Crystal	Space group	System	Theory	Remark	Result
wolfram (W)	Im-3m, cubic	freestanding 0.46 nm thick membrane with (111) surface orientation, made, 5 atomic layers	DFT-r2SCAN	this method missed its lab check on elements' work functions	WF 3.99 eV
initially unpassivated copper (100) surface with nitrogen adsorbed to an areal density of 15.8 atoms/nm²	-	1.01 nm² cell	RPBE//r2SCAN+rVV10	a rebuilt layer, which a real surface needn't reach; r2SCAN+rVV10 missed its lab check on level shifts	work function (WF) 4.55 eV; Φ(modified) − Φ(unmodified) 0.21 eV
Al3Sc	Pm-3m	free-standing 0.92 nm diameter [100] nanowire, 16 atoms per repeat, as Al12Sc4	PBEsol on rescaled r2SCAN geometries	this method missed its lab check on elements' work functions	WF 3.75 eV
AlPt	P213, cubic	free-standing [100] NW (diameter 1.58 nm), 66 atoms per repeat, as Al33Pt33	DFT-r2SCAN	this method missed its lab check on elements' work functions	WF 4.59 eV
CO adlayer on Si-terminated C54-TiSi2(111)	-	1.36 nm² cell	rev-vdW-DF2	the surface itself rearranges	φ (coverage 8.8 nm⁻²) 5.67 eV; mean atoms-in-molecules (Bader) net charge per adsorbate at 8.8 per square nanometre -0.44 e; φ (coverage 11.0 nm⁻²) 5.54 eV; mean atoms-in-molecules (Bader) net charge per adsorbate at 11.0 per square nanometre -0.48 e; φ (coverage 13.2 nm⁻²) 5.29 eV; mean atoms-in-molecules (Bader) net charge per adsorbate at 13.2 per square nanometre -0.59 e
clean Ru(0001)	-	inhibitor layer of aniline (bound by aniline → C6H6N* + ½ H2), 1.57 nm² cell, 0.6 molecules per nm²	r2SCAN+rVV10	-	surface work function 4.52 eV
nickel monoaluminide (NiAl)	Pm-3m, cubic	freestanding 3.06 nm thick membrane with (111) surface orientation, made, 37 atomic layers, both faces Al-terminated	DFT-r2SCAN	this method missed its lab check on elements' work functions	WF 4.37 eV
pseudomorphic Cu on graphene	-	1 monolayer	r2SCAN+rVV10	-	work function (WF) 4.74 eV; nearest-neighbour distance between first-layer atoms and substrate C atoms 3.30 angstrom; Bader charge per atom in the first layer 0.00 e; magnitude of the Hirshfeld spin population N↑ − N↓ per atom in the top layer 0.00 Bohr magnetons; top-layer d-band center, ε_d − E_F -2.09 eV
initially unpassivated aluminum (110) surface with bromine adsorbed to an areal density of 4.4 atoms/nm²	-	0.90 nm² cell	RPBE//r2SCAN+rVV10	r2SCAN+rVV10 missed its lab check on level shifts	work function (WF) 4.82 eV; Φ(modified) − Φ(unmodified) 0.79 eV
tungsten silicide (WSi2)	I4/mmm, tetragonal	free-standing [001] NW (diameter 0.44 nm), 9 atoms per repeat, as W3Si6	PBEsol on rescaled r2SCAN geometries	this method missed its lab check on elements' work functions; partly reconstructed from the ideal cut	WF 4.27 eV
an adlayer of IrCp on Ir(211)	-	1.09 nm² cell	rev-vdW-DF2	-	φ (coverage 0.9 nm⁻²) 4.44 eV; mean atoms-in-molecules (Bader) net charge per adsorbate at 0.9 per square nanometre 0.30 e; φ (coverage 1.8 nm⁻²) 3.86 eV; mean atoms-in-molecules (Bader) net charge per adsorbate at 1.8 per square nanometre 0.22 e; φ (coverage 2.7 nm⁻²) 3.60 eV; mean atoms-in-molecules (Bader) net charge per adsorbate at 2.7 per square nanometre 0.13 e
pseudomorphic Ir on Pd(100)	-	1 monolayer	r2SCAN+rVV10	the program warned about an electronic state; the slab's magnetism may be an artefact	work function (WF) 5.88 eV; nearest-neighbour distance between first-layer atoms and substrate Pd atoms 2.67 angstrom; Bader charge per atom in the first layer -0.04 e; magnitude of the Hirshfeld spin population N↑ − N↓ per atom in the top layer 0.07 Bohr magnetons; top-layer d-band center, ε_d − E_F -1.84 eV
overlayer of CN on Si-terminated CoSi2(111)	-	1.12 nm² cell	rev-vdW-DF2	-	φ (coverage 8.1 nm⁻²) 6.37 eV; mean atoms-in-molecules (Bader) net charge per adsorbate at 8.1 per square nanometre -0.90 e; φ (coverage 9.0 nm⁻²) 7.19 eV; mean atoms-in-molecules (Bader) net charge per adsorbate at 9.0 per square nanometre -0.83 e
ruthenium monoaluminide (RuAl)	Pm-3m, cubic	free-standing [100] NW (diameter 1.17 nm), 24 atoms per repeat, as Al12Ru12	RPBE on rescaled r2SCAN geometries	this method missed its lab check on elements' work functions	WF 4.29 eV
elemental rhodium (Rh)	Fm-3m, cubic	freestanding 0.67 nm thick membrane with (110) surface orientation, made, 5 atomic layers, with 9.8 N atoms/nm² adsorbed in an ordered layer on the top face	DFT-r2SCAN	this method missed its lab check on elements' work functions; magnetic here, unlike the bulk, perhaps spuriously	work function Φ averaged over both faces 4.66 eV
an adlayer of CuCp on Al-terminated θ-CuAl2(001)	-	1.46 nm² cell	rev-vdW-DF2	-	φ (coverage 2.7 nm⁻²) 4.02 eV; mean atoms-in-molecules (Bader) net charge per adsorbate at 2.7 per square nanometre -1.04 e; φ (coverage 3.4 nm⁻²) 4.11 eV; mean atoms-in-molecules (Bader) net charge per adsorbate at 3.4 per square nanometre -0.94 e; φ (coverage 4.1 nm⁻²) 4.10 eV; mean atoms-in-molecules (Bader) net charge per adsorbate at 4.1 per square nanometre -0.96 e